At the DFT-r2SCAN level, In2Au9Cu (#123) (remark: metallic, and in good metals electrons carry most of the heat) shows a bulk over shear modulus of 10.2, a longitudinal sound speed of 3.07 km/s, a transverse sound speed of 0.91 km/s, a mean sound speed of 1.03 km/s, a Debye temperature of 118 K and a minimum lattice thermal conductivity of 0.40 W/(m K).
According to DFT-r2SCAN, MgB2S4 (#14) has a mean electron effective mass of 1.30 electron masses.
At the r2SCAN+rVV10 level, Ag3Sc3HfTe8 (R-3m) shows a band centre from the valence band top (filled shells, Te 5s) of -11.30 eV, an electrons per atom (filled shells, Te 5p) of 4.7 and a band centre from the valence band top (filled shells, Te 5p) of -2.87 eV.
At the r2SCAN+U level, NiGeF6 (#163) shows a volume of 11.1 Å³ per atom.